First-principles data

Compound & System & Theory & Remark & Result \\
\hline
amorphous In2O3 & In atom (neighbours O at 2.11, 2.15, 2.21, 2.25 and 2.31 Å; H at 1.90 Å; nearest metal In at 3.18 Å; 1.9 Å from the defect) at interstitial H (charge -1; as H on metal; nearest metals In at 1.9 Å, In at 2.0 Å, In at 2.8 Å, In at 2.8 Å and In at 3.1 Å) & LAK ΔSCF on r2SCAN geometries & not checked against measurements; a learned potential made the glass; usually not the lowest form at this charge; includes a lasting rearrangement of the glass; without the cell's charged background, about 0.2 eV higher per unit of positive charge & In 3d BE shift vs. mean In BE of the defect-free film -0.16 eV \\
gas-phase reaction Al(NMe2)(OiPr)2 → Al(OiPr)2 + NMe2 & - & r2SCAN-D4//PBE0-D3(BJ) & not checked against measurements & bond strength as the dissociation enthalpy at T = 298 K 356.1 kJ mol⁻¹ \\
bare Mo(110) slab & reaction [C8H17S]* + Mo(CO)6 → [C8H17S]Mo(CO)5* + CO at a full inhibitor layer of 1-octanethiol (bound by OctSH → C8H17S* + ½ H2; 5.9 per nm²), 1.54 nm² supercell & optB88-vdW//r2SCAN+rVV10 & not checked against measurements; other bonds change too & reaction energy between isolated reactants and isolated products 3.00 eV \\
gaseous MoClBr3 & name: tribromochloromolybdenum & CCSD(T)//ωB97X-D3(BJ) & not checked against measurements & IE_v 8.49 eV; adiabatic IP 8.47 eV; vertical electron affinity 2.14 eV; AEA 2.90 eV; negative-ion vertical detachment energy 3.44 eV \\
the gas-phase dissociation CoHCl2⁺ (rearranged) → CoHCl + Cl⁺ & - & ωB97M-V//ωB97X-D3(BJ) & not checked against measurements & reaction energy for dissociation at 0 K 7.54 eV \\
substitutional gadolinium at the Zr site in the 180° polarization domain wall lying on (010) in Pca2_1 ZrO$_2$ & locally Pbca boundary, tetragonal motif reversed, polar layers not offset, defect with charge -1 at (0, 0, 0) in the paraelectric parent cell, 54 Å² of boundary per defect, boundary motion via O ions crossing the metal-atom plane & r2SCAN on r2SCAN+rVV10 geometries & not checked against measurements; uncorrected for its images' field, which can attract the wall & easier-direction activation barrier for a domain-wall step across the defect 0.757 eV; activation energy for the domain wall to step through the defect (harder direction) 0.795 eV; overall energy barrier for the domain wall to pass the defect, easier direction 0.757 eV; overall DW propagation barrier across the defect site (harder direction) 0.795 eV \\
otherwise H-terminated Si(111) & band of the rock of SiH3 bonded to Si (2 modes per cell) at the reacting site after the step SiH4(g) → SiH3* + H* (at two neighbouring top atoms (bare Si and bare Si)), cell area 1.2 nm² & rev-vdW-DF2 & the product may have lower forms & intensity-weighted band center in the harmonic approximation 504 cm⁻¹ \\
gas-phase ion-pair formation e⁻ + AlMe(Me-amd) → Al(Me-amd)⁺ + CH3⁻ + e⁻ & Me-amd: N,N'-dimethylacetamidinato & CCSD(T)//ωB97X-D3(BJ) & not checked against measurements & 0 K thermochemical threshold energy 8.58 eV \\